DFT results

We ran r²SCAN on Bi12In3WO28 (P1, #1) (remark: the magnetic order is undecided) and found that its largest local moment is 0.26 Bohr magnetons, its volume magnetization μ_0M is 0.02 T and its ferromagnetic stabilization energy relative to the lowest competing magnetic order is 0.0 meV per magnetic atom.
We ran r²SCAN on MnFe14Ga (Cmmm, #65) and found that its largest local moment is 3.17 Bohr magnetons, its volume magnetization μ_0M is 2.41 T, its absolute DOS spin polarization at E_F is 54 % and its ferromagnetic stabilization energy relative to the lowest competing magnetic order is 10 meV per magnetic atom.
We ran r²SCAN+U on Cu3Co3Te2O12 (R-3) (remark: the magnetic order is undecided) and found that its largest local moment is 2.58 Bohr magnetons, its volume magnetization μ_0M is 0.32 T and its ferromagnetic stabilization energy relative to the lowest competing magnetic order is -10 meV per magnetic atom.
We ran r²SCAN on LiCo2Ga (I4/mmm, #139) (remark: the magnetic order is undecided) and found that its largest local moment is 1.44 Bohr magnetons, its volume magnetization μ_0M is 0.66 T and its absolute DOS spin polarization at E_F is 8 %.
We ran r²SCAN on NpNiGa5 (P4/mmm, #123) and found that its largest local moment is 3.41 Bohr magnetons, its volume magnetization μ_0M is 0.00 T, its absolute DOS spin polarization at E_F is 0.00 % and its ferromagnetic stabilization energy relative to the lowest competing magnetic order is -124 meV per magnetic atom.
We ran r²SCAN on Y3SiO (Pnma) (remark: the magnetic order is undecided) and found that its largest local moment is 0.13 Bohr magnetons, its volume magnetization μ_0M is 0.11 T and its absolute DOS spin polarization at E_F is 24 %.
We ran r²SCAN on FePd2 (P-3m1, #164) and found that its largest local moment is 3.31 Bohr magnetons, its volume magnetization μ_0M is 1.04 T, its absolute DOS spin polarization at E_F is 62 % and its ferromagnetic stabilization energy relative to the lowest competing magnetic order is 6 meV per magnetic atom.
We ran r²SCAN+rVV10 on CuNbO3F (P-1, #2) and found that its largest local moment is 0.70 Bohr magnetons, its volume magnetization μ_0M is 0.00 T and its ferromagnetic stabilization energy relative to the lowest competing magnetic order is -8 meV per magnetic atom.
We ran r²SCAN on C15 ZrCo2 (Fd-3m) and found that its largest local moment is 1.39 Bohr magnetons, its volume magnetization μ_0M is 0.56 T, its absolute DOS spin polarization at E_F is 33 % and its ferromagnetic stabilization energy relative to the lowest competing magnetic order is 49 meV per magnetic atom.
We ran r²SCAN on Fe5Ge2 (R-3m, #166) and found that its largest local moment is 2.83 Bohr magnetons, its volume magnetization μ_0M is 1.66 T, its absolute DOS spin polarization at E_F is 13 % and its ferromagnetic stabilization energy relative to the lowest competing magnetic order is 94 meV per magnetic atom.
We ran r²SCANh on CrSn7O16 (Immm) and found that its largest local moment is 1.75 Bohr magnetons, its volume magnetization μ_0M is 0.00 T and its ferromagnetic stabilization energy relative to the lowest competing magnetic order is -2 meV per magnetic atom.
When Ti11O18 (P1, #1) is calculated with r²SCAN+rVV10 (remark: the magnetic order is undecided), the largest local moment is 0.09 Bohr magnetons, the volume magnetization μ_0M is 0.01 T, the absolute DOS spin polarization at E_F is 8 % and the ferromagnetic stabilization energy relative to the lowest competing magnetic order is 1 meV per magnetic atom.